{"compound": "BiN2F5", "space_group": "Immm", "system": "+3.6% shear strain between [010] and [100]", "method": "HSE06+D3(BJ)", "lowest optical phonon at the zone centre (negative if imaginary) [cm⁻¹]": 37.18}
{"compound": "MgGa₅", "space_group": "R32", "method": "DFT (r2SCAN)", "density of states within about 0.2 eV of the Fermi level [states/eV per atom]": 0.322, "Drude plasma energy (mean over directions) [eV]": 9.641, "Drude plasma energy (in the basal plane) [eV]": 9.587, "Drude plasma energy (along c) [eV]": 9.748, "resistivity times mean free path, ρλ (mean over directions) [10⁻¹⁶ Ω m²]": 7.503, "resistivity times mean free path, ρλ (in the basal plane) [10⁻¹⁶ Ω m²]": 7.539}